Formula; Symmetry; Functional; Remark; Result
post-perovskite CaSnO3; -; hybrid DFT (HSE06); doubtful: it includes the strain energy of another functional's geometry; formation energy per atom -2.30 eV/atom
LaPtGaN; P4/nmm; PET-OMAD-S (machine-learned potential); -; bulk modulus B0 137 GPa